Q: What does RPBE//r2SCAN+rVV10 give for a neutral Al atom on Si's site in clean strained Si(001)-(2×1), ε∥ = −1.5% (2.29 nm² cell) (remark: r2SCAN+rVV10 missed its lab check; includes a rearrangement of the surface; may include the trapping of the dopant's carrier)?
A: The segregation energy from the ninth atomic layer to the second atomic layer (negative if favourable) is -0.52 eV, the segregation energy from the ninth atomic layer to the third atomic layer (under a dimer row) (negative if favourable) is -0.62 eV and the segregation energy from the ninth atomic layer to the fourth atomic layer (under a dimer row) (negative if favourable) is -0.16 eV.

Q: What does rev-vdW-DF2//r2SCAN+rVV10 give for a neutral N atom on Si's site in clean strained Si(001)-(2×1), ε∥ = +3.0% (2.51 nm² cell) (remark: r2SCAN+rVV10 missed its lab check; a bare dimer is flat rather than buckled in some state; includes a rearrangement of the surface; on this stretched face a flat dimer may be lower; the dopant has lost some of that site's bonds)?
A: The segregation energy from the ninth atomic layer to the second atomic layer (negative if favourable) is -1.24 eV.